| Crystal | Space group | Functional | Result |
|---|---|---|---|
| BaPd2Bi2 | P4/mmm | r²SCAN | a 4.643 Å; c 6.445 Å; crystal density 9.181 g/cm^3; mean nearest-neighbour distance 2.976 Å; mean interatomic distance between bismuth and its 6 nearest neighbouring atoms 2.941 Å |
| Ca4IBr7 | Cm, #8 | r²SCAN | mean atomic volume 34 A^3/atom |